Simulation summary

When N on O's site near the interface of amorphous SiO2 on amorphous InGaZnO4 (6.5 Å into the amorphous InGaZnO4 from interface 1) is calculated with r2SCAN meta-GGA (remark: one site in one model; the glass itself may hold the carrier; includes a wider rearrangement of the stack; a lower state of another sort isn't counted; an unsure charge correction; the same calculation in HSE06 missed its lab check), the transition level above valence band of amorphous InGaZnO4 (+5/+4) is 0.82 eV.